DFT results

crystal	case	theory	distance between the B and C atoms that become bonded in the reaction [angstrom]	boron-carbon bond order from Mayer analysis for the bond that the reaction forms
product complex for the gas-phase ligand-exchange reaction TaH(CH$_3$)$_2$Cl$_2$ + BH$_3$ → TaH$_2$(CH$_3$)Cl$_2$ + BH$_2$CH$_3$	singlet	ωB97X-D3(BJ)	1.57	1.25